{"formula": "Mg5Sc3", "sg": "Cmmm", "case": "neutral Mg vacancy (site 3 of 3), 32-atom cell", "xc": "DFT-r2SCAN", "density of states within about 0.4 eV of the Fermi level [states/eV per atom]": 0.878}
{"formula": "CoO₂Pd delafossite", "case": "Fe(Pd), 1 in 7", "xc": "r²SCAN+rVV10", "remark": "doubtful: the run may have ended in a false, metastable or unconverged electronic or spin state", "density of states within about 0.4 eV of the Fermi level [states/eV per atom]": 0.198, "spin polarisation near the Fermi level [%]": -12.73, "net spin moment of the cell [μB]": 3.581, "largest spin moment on one atom [μB]": 3.386}